DFT results

We ran PBEsol on the neutral Ga self-interstitial (Ga_{i}) in La3CoGa3Ge2 [P31m, trigonal] (27-atom supercell, referenced to the pure elements) and found that its defect formation enthalpy ΔHf is 0.77 eV.